We ran DFT (r2SCAN) on Co4Ni15Al (space group P4/mmm) and found that its net spin moment is 0.90 Bohr magnetons per atom.
When MgMn2(BO3)2 (space group R3) is calculated with r2SCAN+U, the C15 is 1.7 GPa.